DFT results

Formula	System	Theory	Remark	Result
Ag substituting for Ta in amorphous TaB$_2$	unweighted average over sites	RPBE on r2SCAN geometries	not checked against measurements; a learned potential made the glass; only 2 sites gave a value; sites were chosen for an easy hop of the host's atom	solute–vacancy binding energy for an adjacent Ta vacancy (positive = attraction) 0.25 eV
Bi substituting for Ta in amorphous TaN	unweighted average over sites	RPBE on r2SCAN geometries	not checked against measurements; a learned potential made the glass; some hops differ from the host atom's; only 1 site gave a value; sites were chosen for an easy hop of the host's atom	solute–vacancy binding energy for an adjacent Ta vacancy (positive = attraction) 0.87 eV
Si substituting for Ta in amorphous Ta$_{50}$C$_{25}$N$_{25}$	unweighted average over sites	PBEsol on r2SCAN geometries	not checked against measurements; a learned potential made the glass; only 2 sites gave a value; sites were chosen for an easy hop of the host's atom	solute–vacancy binding energy for an adjacent Ta vacancy (positive = attraction) 0.03 eV; activation energy of the vacancy hop relative to that of Ta itself (difference in barriers minus vacancy binding) -1.29 eV
Nb substituting for Ta in amorphous Ni$_{50}$Ta$_{50}$	unweighted average over sites	RPBE on r2SCAN geometries	not checked against measurements; a learned potential made the glass; only 1 site gave a value; sites were chosen for an easy hop of the host's atom	solute–vacancy binding energy for an adjacent Ta vacancy (positive = attraction) -0.08 eV; migration barrier into a neighboring Ta vacancy 0.10 eV
Li on Ta's site in amorphous TaB2	mean over sites	PBEsol on r2SCAN geometries	not checked against measurements; a learned potential made the glass; sites were chosen for an easy hop of the host's atom	solute–vacancy binding energy for an adjacent Ta vacancy (positive = attraction) -0.11 eV; migration barrier into a neighboring Ta vacancy 0.41 eV; activation energy of the vacancy hop relative to that of Ta itself (difference in barriers minus vacancy binding) -1.78 eV